DFT results

formula, case, method, remark, ¹³⁹La isotropic hyperfine coupling constant [MHz], lanthanum-139 axial hyperfine parameter b (with A∥ = a + 2b) [MHz]
hexagonal lanthanum(III) oxide, "carbon-for-lanthanum substitution, charge +3, spin 1, about C1 symmetry, nucleus: La with 7 O at 2.32 to 2.70 Å, 2.7 Å from the atom with the most spin", DD-PBE0 on HSE06 geometries, "a lower, rearranged state exists; not fully relaxed; the isotropic part lacks core polarization", -5.44, 13.7